Relaxed structures from a DFT study of one CH4 molecule on free-standing monolayer h-BN with a 13-atom hole (the three rings about one B) whose 9 rim atoms each carry one H

They can include metastable forms, forms that only their symmetry keeps from distorting, and reference structures, such as a clean host or a free molecule. Many lattices were held, and may come from another functional. Learned potentials proposed many of the starting structures, and made any amorphous part.

A sheet (41 B, 1 C, 13 H and 42 N atoms), relaxed in r2SCAN+rVV10:
97
Lattice="14.9898 8.6544 0 -14.9898 8.6544 0 0 0 14" pbc="T T F"
H -14.127 8.519 6.284
H 14.083 8.551 6.341
H -1.255 2.667 6.482
H 1.257 2.67 6.465
N -1.25 3.671 6.566
N 1.251 3.673 6.558
B 0 4.355 6.619
B -2.498 4.333 6.741
B 2.5 4.335 6.728
N -3.752 3.603 6.845
N 3.755 3.606 6.815
N -2.501 5.776 6.832
N 0 5.792 6.769
N 2.502 5.777 6.833
B -1.25 6.499 6.85
H -12.246 10.235 6.808
H -2.737 1.58 6.913
B -3.773 2.179 6.94
B 3.777 2.181 6.867
B -5 4.33 6.927
B 5.002 4.332 6.922
N -4.997 5.771 6.936
B -3.747 6.493 6.921
B 1.251 6.5 6.851
B 3.748 6.493 6.931
C 0 17.297 6.94
N -6.244 3.606 7.002
N 6.246 3.607 6.995
B -7.494 4.327 7.045
N -7.491 5.768 7.037
N 4.998 5.772 6.953
B -6.245 6.491 6.997
B 6.246 6.491 7.033
N -6.246 7.933 7.019
N -3.748 7.933 6.994
N -1.25 7.937 6.967
N 1.251 7.938 6.968
N 3.749 7.933 7.005
B -7.495 8.653 7.041
B -4.997 8.654 7.036
B -2.499 8.654 7.03
B 0 8.653 7.021
B 2.5 8.654 7.029
N -9.995 10.104 6.992
N -7.495 10.097 7.049
B -8.739 10.821 7.011
B 7.495 4.328 7.068
N -9.978 5.762 7.146
N 7.491 5.769 7.084
B -8.739 6.489 7.084
N -8.741 7.934 7.063
N 6.247 7.933 7.059
N 8.742 7.934 7.14
B -9.994 8.653 7.082
B 4.998 8.654 7.053
B 7.496 8.653 7.093
N -4.997 10.095 7.096
N -2.5 10.092 7.13
N 0 10.092 7.134
N 2.5 10.093 7.116
N 4.998 10.095 7.095
N 7.496 10.097 7.085
N 9.998 10.104 7.068
B -6.246 10.816 7.089
B 3.75 10.816 7.133
B 6.248 10.816 7.092
B 8.742 10.82 7.051
N -6.25 12.257 7.12
N 6.25 12.257 7.094
B 5.002 12.977 7.142
N 9.978 5.761 7.228
B -11.227 6.483 7.211
B 8.739 6.489 7.155
N -11.199 7.907 7.193
H -12.069 8.413 7.238
B 9.995 8.654 7.178
B -3.75 10.815 7.154
B -1.251 10.806 7.188
B 1.251 10.807 7.173
N -3.751 12.253 7.231
N 3.751 12.255 7.182
B -5.002 12.977 7.197
B 11.225 6.482 7.32
N 11.197 7.907 7.319
N -1.246 12.248 7.301
N 1.246 12.25 7.271
B -2.504 12.977 7.314
B 2.503 12.979 7.251
N 2.547 14.4 7.281
H 1.675 14.903 7.317
H 0.033 0.965 7.424
H 12.066 8.412 7.377
B 0 12.936 7.352
N -2.55 14.397 7.39
H -1.678 14.898 7.438
H 0.002 14.127 7.466
H 0.011 16.53 7.716

A sheet (41 B, 1 C, 13 H and 42 N atoms), relaxed in r2SCAN+rVV10:
97
Lattice="14.9898 8.6544 0 -14.9898 8.6544 0 0 0 14" pbc="T T F"
H 12.24 10.236 6.029
N 11.197 7.894 6.147
H 12.067 8.396 6.083
B 11.207 10.83 6.142
H -1.243 2.64 6.223
N -3.755 3.598 6.223
B 9.99 8.643 6.197
N 9.988 10.096 6.191
H -1.67 14.898 6.231
B -3.761 15.127 6.231
H 1.248 2.638 6.325
N -1.244 3.647 6.254
N 1.248 3.645 6.348
B -5.003 4.324 6.305
B -2.495 4.321 6.258
B 0.002 4.333 6.318
N -2.499 5.764 6.316
B 8.739 6.48 6.318
N 8.739 7.924 6.278
B 7.494 8.645 6.333
N 7.493 10.089 6.341
B 8.736 10.813 6.288
N 8.742 12.253 6.332
N -5.01 14.407 6.303
N -2.542 14.394 6.257
B 2.497 4.318 6.424
N -4.997 5.763 6.363
N 0.001 5.776 6.36
N 2.501 5.762 6.429
N 4.998 5.761 6.441
N 7.492 5.76 6.384
B -6.243 6.483 6.438
B -3.746 6.484 6.356
B -1.249 6.487 6.355
B 1.251 6.486 6.407
B 3.748 6.482 6.441
B 6.246 6.483 6.404
N -3.746 7.925 6.394
N -1.249 7.929 6.393
N 1.252 7.928 6.436
N 3.749 7.924 6.446
N 6.246 7.925 6.387
H -14.826 8.589 6.387
B -4.995 8.646 6.434
B -2.498 8.647 6.399
B 0.001 8.645 6.428
B 4.997 8.646 6.427
N -4.994 10.088 6.438
N -2.497 10.088 6.412
N 4.998 10.088 6.449
B -3.746 10.811 6.411
B -1.248 10.804 6.432
B 6.246 10.808 6.418
N -6.247 12.249 6.423
N -3.747 12.25 6.378
N -1.242 12.25 6.425
B -7.492 12.973 6.432
B -4.999 12.97 6.367
B -2.498 12.976 6.353
B 7.495 12.974 6.427
N 3.755 3.594 6.493
B 5.003 4.322 6.476
N -7.489 5.76 6.48
N -6.243 7.925 6.47
B -7.491 8.645 6.53
B 2.501 8.646 6.459
N -7.49 10.088 6.52
N 0.002 10.088 6.457
N 2.501 10.087 6.494
B -8.735 10.812 6.544
B -6.243 10.808 6.462
B 1.252 10.803 6.503
B 3.75 10.809 6.502
N 6.25 12.249 6.464
N -8.741 12.252 6.49
B 0.002 12.941 6.504
H 0.002 14.138 6.526
B -8.735 6.479 6.572
N -8.736 7.924 6.597
N -9.988 10.094 6.619
H -12.247 10.229 6.623
B -11.21 10.826 6.581
N 1.246 12.248 6.557
N 3.752 12.247 6.564
B 2.504 12.973 6.625
B 5.004 12.969 6.554
N 5.016 14.405 6.623
B -9.988 8.642 6.671
N 2.55 14.388 6.743
B 3.768 15.125 6.724
N -11.191 7.893 6.778
H -12.063 8.395 6.837
H 1.679 14.892 6.786
C -0.056 0.042 7.451
H 13.88 8.935 7.59
H 0.549 0.843 7.875
H 0.167 16.418 7.971

A sheet (41 B, 1 C, 13 H and 42 N atoms), relaxed in r2SCAN+rVV10:
97
Lattice="14.9898 8.6544 0 -14.9898 8.6544 0 0 0 14" pbc="T T F"
H -14.107 8.216 6.032
H 14.105 8.373 6.007
H 0.126 1.13 6.394
C 0.029 0.049 6.504
H 0.008 14.149 7.226
B 0.007 12.956 7.32
N -2.539 14.415 7.321
H -1.667 14.917 7.281
N 9.986 5.775 7.44
B 11.235 6.497 7.382
N 11.208 7.919 7.399
H 12.08 8.424 7.384
B -1.244 10.823 7.447
N -3.743 12.27 7.427
N -1.238 12.266 7.363
N 1.252 12.267 7.384
B -2.495 12.995 7.364
B 2.509 12.995 7.407
N 2.551 14.416 7.401
H 1.678 14.918 7.381
B -7.488 4.342 7.545
N -9.972 5.776 7.482
N -7.484 5.783 7.548
N 7.498 5.783 7.545
B -11.223 6.498 7.456
B -8.733 6.503 7.523
B 8.746 6.503 7.493
N -11.196 7.92 7.492
N -8.735 7.948 7.546
N 8.748 7.948 7.501
H -12.068 8.424 7.493
B 7.502 8.668 7.531
B 10.002 8.666 7.483
N -4.99 10.11 7.519
N -2.493 10.108 7.492
N 0.007 10.108 7.487
N 2.507 10.108 7.506
N 5.004 10.11 7.522
N 7.502 10.111 7.531
B -6.239 10.831 7.53
B -3.742 10.831 7.477
B 1.258 10.823 7.459
B 3.756 10.831 7.491
B 6.254 10.831 7.522
N -6.242 12.271 7.513
N 3.757 12.27 7.452
N 6.256 12.271 7.513
B -4.994 12.992 7.457
B 5.008 12.992 7.48
B -3.767 2.194 7.636
N -6.238 3.621 7.577
N 6.253 3.621 7.614
B -4.994 4.345 7.628
B 7.502 4.342 7.557
N -4.99 5.785 7.619
N 5.005 5.786 7.646
B -6.238 6.506 7.577
B -3.74 6.506 7.634
B 6.252 6.506 7.584
N -6.239 7.948 7.564
N -3.741 7.948 7.584
N 3.756 7.948 7.601
N 6.253 7.948 7.559
N -1.244 7.952 7.611
N 1.258 7.952 7.62
B -9.988 8.666 7.555
B -7.488 8.668 7.558
B -4.99 8.668 7.556
B -2.493 8.669 7.562
B 0.007 8.667 7.574
B 2.507 8.669 7.576
B 5.004 8.668 7.561
N -9.987 10.118 7.625
N -7.488 10.111 7.561
N 10.002 10.117 7.55
B -8.732 10.835 7.6
B 8.747 10.834 7.553
H -0.009 17.095 7.565
H -2.731 1.595 7.66
B 3.784 2.195 7.722
N -3.745 3.618 7.691
B 5.009 4.346 7.672
N -2.494 5.788 7.7
N 2.508 5.79 7.731
B -1.243 6.512 7.695
B 1.257 6.513 7.709
B 3.755 6.507 7.66
H 2.749 1.595 7.776
N 3.761 3.62 7.754
B -2.49 4.345 7.765
B 2.505 4.347 7.81
N 0.007 5.804 7.762
N -1.241 3.678 7.894
N 1.254 3.68 7.925
B 0.007 4.364 7.87
H -1.244 2.672 7.951
H 1.258 2.675 7.993

A sheet (41 B, 9 H and 42 N atoms), relaxed in r2SCAN+rVV10:
92
Lattice="14.9898 8.6544 0 -14.9898 8.6544 0 0 0 14" pbc="T T F"
H 12.066 8.398 6.636
H 12.241 10.234 6.585
H -1.247 2.646 6.699
N -3.755 3.599 6.748
N -1.244 3.652 6.736
N 11.196 7.893 6.682
B 9.989 8.642 6.736
N 9.988 10.095 6.735
B 11.208 10.83 6.684
H -1.671 14.892 6.727
B -3.763 15.126 6.749
H 1.25 2.641 6.826
N 1.248 3.648 6.842
B -5.002 4.325 6.837
B -2.496 4.324 6.764
B 0.002 4.336 6.808
N -2.5 5.766 6.826
B 8.738 6.479 6.843
N 8.738 7.924 6.809
B 8.736 10.812 6.831
N -5.011 14.406 6.822
N -2.544 14.391 6.76
B 2.497 4.319 6.935
N -4.997 5.763 6.89
N 0.002 5.778 6.859
N 2.501 5.763 6.941
N 7.491 5.759 6.907
B -3.746 6.485 6.874
B -1.249 6.489 6.86
B 1.251 6.488 6.916
B 6.245 6.482 6.929
N -3.747 7.926 6.911
N -1.249 7.93 6.905
N 6.245 7.924 6.919
B -2.498 8.648 6.914
B 0.002 8.646 6.947
B 7.493 8.645 6.869
N -2.497 10.089 6.928
N 7.493 10.088 6.885
B -3.747 10.81 6.928
N -6.248 12.248 6.942
N -3.748 12.249 6.895
N 8.743 12.253 6.874
B -5 12.969 6.883
B -2.499 12.975 6.868
N 3.753 3.593 7.016
B 5.002 4.321 6.998
N -7.488 5.759 7.023
N 4.998 5.761 6.962
B -6.243 6.483 6.971
B 3.748 6.483 6.962
N -6.243 7.925 6.997
N 1.252 7.929 6.954
N 3.749 7.925 6.975
B -4.995 8.646 6.955
B 2.501 8.646 6.99
B 4.997 8.645 6.964
N -7.491 10.088 7.047
N -4.995 10.088 6.957
N 0.002 10.089 6.986
N 2.501 10.087 7.038
N 4.998 10.087 6.996
B -6.244 10.808 6.982
B -1.248 10.805 6.956
B 1.252 10.804 7.047
B 6.247 10.808 6.968
N 6.251 12.248 7.02
N -8.742 12.251 7.013
N -1.241 12.251 6.952
B -7.494 12.973 6.953
B 7.496 12.973 6.975
B -8.734 6.479 7.122
N -8.735 7.924 7.143
B -7.491 8.644 7.063
B -11.212 10.826 7.122
B -8.736 10.811 7.073
B 3.751 10.808 7.054
N 1.246 12.249 7.117
N 3.753 12.246 7.127
B 0.002 12.941 7.054
B 5.005 12.967 7.116
H 0 14.139 7.088
B -9.986 8.642 7.224
N -9.99 10.094 7.159
H -12.249 10.231 7.179
B 2.505 12.971 7.199
N 5.017 14.404 7.186
N 2.554 14.385 7.337
B 3.771 15.123 7.301
N -11.187 7.891 7.352
H -12.056 8.397 7.415
H 1.681 14.885 7.398
